Calculated properties

crystal  symmetry  functional  result  observed
TeS2 (tellurium disulfide)  P-3m1  r²SCAN+rVV10  calculated minimum direct energy gap 0.54 eV; calculated E_gap with SO coupling 0.28 eV  -
LaCrO3 (lanthanum chromium oxide)  Pnma  r²SCAN+U  calculated minimum direct energy gap 2.95 eV  optical gap 3.4 eV (orthorhombic, optical measurement)
CaI6Sr2  C2/m  r²SCAN+rVV10  calculated minimum direct energy gap 4.12 eV; calculated E_gap with SO coupling 3.70 eV  -
Cu2V2O7 (copper(II) pyrovanadate)  Fdd2  DFT-r2SCAN  calculated minimum direct energy gap 1.43 eV  -
Ag3PSe4  Pmn21  DFT-r2SCAN  calculated minimum direct energy gap 0.97 eV  -
U2O2IBr  P4mm  r²SCAN+rVV10  calculated minimum direct energy gap 1.08 eV; calculated E_gap with SO coupling 0.80 eV  -
kyawthuite (bismuth antimonate)  -  DFT-r2SCAN  calculated minimum direct energy gap 3.41 eV; calculated E_gap with SO coupling 3.17 eV  -
CsAgHfTe3  P21/m  r²SCAN+rVV10  calculated minimum direct energy gap 0.47 eV; calculated E_gap with SO coupling 0.31 eV  -
franklinite (ZFO)  -  r²SCAN+U  calculated minimum direct energy gap 1.91 eV  smallest direct gap 2.3 eV (spinel, optical)
Cu2NbO8Sr2Y  P4/mmm  DFT-r2SCAN  calculated minimum direct energy gap 1.03 eV  -
LiPbRbSe2  C2/m  r²SCAN+rVV10  calculated minimum direct energy gap 1.82 eV; calculated E_gap with SO coupling 1.57 eV  -
defect spinel O8Ti3Zn2  -  DFT-r2SCAN  calculated minimum direct energy gap 3.13 eV  -
BaBi2F12  P1  r²SCAN+rVV10  calculated minimum direct energy gap 3.22 eV; calculated E_gap with SO coupling 3.19 eV  -
GeNaP  R3m  r²SCAN+rVV10  calculated minimum direct energy gap 1.89 eV  -
NbO5V  Pnma  DFT-r2SCAN  calculated minimum direct energy gap 2.38 eV  -
IScTe  Pmmn  r²SCAN+rVV10  calculated minimum direct energy gap 0.97 eV; calculated E_gap with SO coupling 0.73 eV  -